The etch step (*O)2Si(OH)2 + H2O(g) → (*O)Si(OH)3 + *OH (H2O breaking the Si-O back bond) on amorphous SiO₂ (4.1 OH/nm²) (at a site where one Si atom starts bonded to O at 1.60, O at 1.63, O at 1.64, O at 1.64 Å, 1.45 nm² cell) was studied in HSE06-D3(BJ)//r2SCAN+rVV10 (remark: not checked against measurements; one patch of a glass that a learned potential made; one site of one small amorphous model; the surface is metastable, as it has a lower form), where its adsorption energy before reaction (negative if bound) equals -0.55 eV.
Within ωB97M-V//r2SCAN+rVV10, the etch step Cl2(g) → Cl (on 1 Hf and 1 O) + Cl (on 1 Hf) (Cl2 breaking its Cl-Cl bond) on bare monoclinic HfO2(-111) (1.31 nm² cell) (remark: not checked against measurements) is found to have an adsorption energy before reaction (negative if bound) of -0.50 eV and a reaction energy (from the separated reactants to the product) of -0.89 eV.
The reaction GeH4(g) + Cl* → H* + GeH3Cl(g) (exchange with a surface group; the two bonds swap partners) at a surface Si atom on Cl-passivated Si(111) (1.15 nm² cell) was studied in r2SCAN+rVV10 (remark: not checked against measurements), where its adsorption energy before reaction (negative if bound) equals -0.14 eV, its reaction energy (from the separated reactants to the separated products) equals 0.22 eV, its reaction energy (from the separated reactants to the adsorbed products, before desorption) equals -0.01 eV and its desorption energy of the gaseous product equals 0.24 eV.
The reaction OH* + aniline → NHPh* + H2O (surface group's replacement) on hydroxylated α-Al₂O₃(0001) surface (15.3 bridging OH nm⁻²) (1.37 nm² cell) was studied in RPBE//r2SCAN+rVV10 (remark: not checked against measurements), where its adsorption energy before reaction (negative if bound) equals 0.18 eV and its reaction energy (from the separated reactants to the separated products, at the best site found) equals 1.44 eV.
The reaction PH3(g) + H* → PH2* + H2(g) (exchange with a surface group; the two bonds swap partners) at a surface Si atom on H-covered Si₀.₅Ge₀.₅(001)-(2×1) under −2.0% epitaxial strain, commensurate with Si (2.36 nm² cell) was studied in r2SCAN+rVV10 (remark: not checked against measurements; one random arrangement of the alloy), where its adsorption energy before reaction (negative if bound) equals -0.22 eV, its reaction energy (from the separated reactants to the separated products) equals -0.28 eV, its reaction energy (from the separated reactants to the adsorbed products, before desorption) equals -0.31 eV and its desorption energy of the gaseous product equals 0.03 eV.
Within r2SCAN+rVV10, the ligand transfer F* + SiCl4 → Cl* + SiFCl3, which hands Cl to a top La atom (originally bonded to 9 F; already with 1 Cl in place of as many F) on LaF₃ (0001) surface (1.33 nm² cell) (remark: not checked against measurements) is found to have an adsorption energy before reaction (negative if bound) of -0.65 eV.
Within RPBE//r2SCAN+rVV10, the etch step (*N)2(*NH)SiF + HF(g) → (*N)(*NH)SiF2 + *NH (HF breaking the Si-N back bond (to *N)) on β-Si₃N₄(0001) surface with 6.0 OH groups and 6.0 NH groups per nm² (1.50 nm² cell) (remark: not checked against measurements; the surface is metastable, as it has a lower form) is found to have an adsorption energy before reaction (negative if bound) of -0.21 eV, a reaction energy (from the separated reactants to the product) of 0.93 eV and a reaction energy (from the separated reactants to the product, at the best site found) of 0.12 eV.
The etch step (*Ge)GeF3 + HF(g) → *GeH + GeF4(g) (HF breaking the last Ge-Ge back bond; once the site has reacted with 2 F2) on Ge(100)-(2×1):F with one F per dimer atom (1.28 nm² cell) was studied in rev-vdW-DF2//r2SCAN+rVV10 (remark: not checked against measurements), where its adsorption energy before reaction (negative if bound) equals -0.55 eV.
The reaction C2H4(g) → C2H4* (addition to dangling bonds; one C atom bonds to each site) at two neighbouring atoms of a step's edge (bare C and bare C) on H-covered 4H-SiC(0001) with bilayer steps, apart from the reacting sites (2.62 nm² cell) was studied in HSE06-D3(BJ)//r2SCAN+rVV10 (remark: not checked against measurements), where its adsorption energy before reaction (negative if bound) equals -0.31 eV and its reaction energy (from the separated reactants to the product) equals -3.48 eV.
The reaction GeH4(g) → GeH3* + H* (dissociative adsorption) at the two atoms of one dimer (bare Si and bare Si) on clean Si₀.₂₅Ge₀.₇₅(001)-(2×1) (2.51 nm² cell) was studied in r2SCAN+rVV10 (remark: not checked against measurements; one random arrangement of the alloy), where its adsorption energy before reaction (negative if bound) equals -0.38 eV and its reaction energy (from the separated reactants to the product) equals -2.35 eV.
Within HSE06-D3(BJ)//r2SCAN+rVV10, the reaction SiH4(g) → SiH3* + H* (dissociative adsorption; SiH3 goes to the N atom and H to the In atom) at two bonded surface atoms (bare In and bare N) on bare InN(101̄0) (1.61 nm² cell) (remark: not checked against measurements) is found to have an adsorption energy before reaction (negative if bound) of -0.56 eV and a reaction energy (from the separated reactants to the product) of -2.79 eV.
The reaction NH2* + aniline → NHPh* + NH3 (surface group's replacement) on GaN(10-10), with one NH2 on each top Ga and one H on each top N (0.99 nm² cell) was studied in RPBE//r2SCAN+rVV10 (remark: not checked against measurements), where its adsorption energy before reaction (negative if bound) equals 0.12 eV, its reaction energy (from the separated reactants to the separated products) equals 0.41 eV, its reaction energy (from the separated reactants to the separated products, at the best site found) equals 0.29 eV, its reaction energy (from the separated reactants to the adsorbed products, before desorption) equals 0.38 eV and its desorption energy of the gaseous product equals 0.03 eV.
Within rev-vdW-DF2//r2SCAN+rVV10, the reaction N-AlMe(OiPr)* + H → N-AlMe* + iPrOH (ligand's removal by a hydrogen atom; following N-H* + AlMe2(OiPr) → N-AlMe(OiPr)* + CH4; the grafted Al is bonded to one N and one NH2 of the surface) on AlN(101̄0) surface terminated by one NH₂ per top-layer Al and one H per top-layer N (0.93 nm² cell) (remark: not checked against measurements) is found to have an adsorption energy before reaction (negative if bound) of -0.34 eV, a reaction energy (from the separated reactants to the separated products) of 0.43 eV, a reaction energy (from the separated reactants to the adsorbed products, before desorption) of 0.07 eV and a desorption energy of the gaseous product of 0.36 eV.